Simulation summary

a tetragonal LaYBi(100) slab (space group P4/nmm, tetragonal) (d_slab = 9.2 Å) was studied in HSE06, where its D(E) averaged from about 0.2 eV below to about 0.2 eV above EF equals 0.898 states/eV per atom. Within r2SCAN, V_Ti (q = 0) in rhombohedral TiTa2Nb3C3 (space group R3, rhombohedral) (36-atom host supercell) is found to have a D(E) averaged from about 0.4 eV below to about 0.4 eV above EF of 0.528 states/eV per atom. Within HSE06, monoclinic Cs4Pd2Te3Se (space group Pm, monoclinic) is found to have a heat of formation of -1.0 eV/atom. Co_Pt (site 5 of 5) in orthorhombic Pt7Cu5 (space group Pmm2, orthorhombic) (Co doping level: 7.14%) was studied in r2SCAN, where its lattice constant a equals 2.715 angstrom, its lattice constant b equals 8.096 angstrom, its c lattice constant equals 7.489 angstrom, its average of the 12 shortest interatomic distances from the doping site equals 2.698 angstrom and its per-atom volume change ΔV/V0 equals -0.936 %. monoclinic LaZnF5 (space group C2/c, monoclinic) was studied in N12-SX, where its calculated maximum bandgap in the neighbourhood of the Fermi energy equals 7.290 eV and its calculated HOMO-LUMO gap equals 7.290 eV. a tetragonal Y5GaAl4(101) slab (space group P4/mmm, tetragonal) (d_slab = 10.5 Å) was studied in MACE-MPA-0 (machine-learned potential), where its specific surface energy equals 1.3 J/m2. triclinic CaPb3Zr4O12 (space group P1, triclinic) was studied in PBE0-1/3, where its calculated maximum bandgap in the neighbourhood of the Fermi energy equals 5.625 eV and its calculated HOMO-LUMO gap equals 5.625 eV. Zr_La in tetragonal LaRuAsO (space group P4/nmm, tetragonal) (Zr doping level: 12.5%) was studied in r2SCAN+SOC, where its D(E) averaged from about 0.4 eV below to about 0.4 eV above EF equals 0.231 states/eV per atom. Within MACE-MPA-0 (machine-learned potential), a hexagonal KScO2(11-20) slab (space group P63/mmc, hexagonal) (d_slab = 4.8 Å) is found to have a specific surface energy of 1.0 J/m2. Within HSE06, Co_Be in zinc-blende beryllium telluride (substituted fraction x = 1/16) is found to have a calculated maximum bandgap in the neighbourhood of the Fermi energy of 2.071 eV, a calculated HOMO-LUMO gap of 2.071 eV, a net spin magnetization integrated over the cell of 3 μ_B and a largest local magnetic moment (spin contribution) of 2.475 μ_B. Experimentally, undoped BeTe (F-43m) has a band gap of 2.8 eV (indirect). Li_i (q = 0) in trigonal BaOsTeO6 (space group P312, trigonal) (27-atom supercell, referenced to the pure elements) was studied in HSE06 (remark: doubtful: it includes the strain energy of another functional's geometry), where its formation enthalpy equals -1.4 eV. Within r2SCAN, the (101) surface of IrAuSn4 (space group P4/mmm) (3.8 Å film) is found to have a specific surface energy of 0.6 J/m2. Within HSE06, V_Zn (q = 0) in tetragonal LaZnSi (space group I-4m2, tetragonal) (30-atom host supercell) is found to have a D(E) averaged from about 0.4 eV below to about 0.4 eV above EF of 0.449 states/eV per atom. Within MACE-MPA-0 (machine-learned potential), tetragonal AlPtNi12Cu2 (space group I4/mmm, tetragonal) is found to have a volume per atom of 11 Å³/atom. Within HSE06, a hexagonal YScPd(10-10) slab (space group P-62m, hexagonal) (d_slab = 18.3 Å) is found to have a vacuum work function of 2.8 eV. A 2D form of monoclinic TiGeTe6 (space group C2/m, monoclinic) (1-layer-thick film) was studied in rVV10, where its electron effective mass equals 0.14 m0.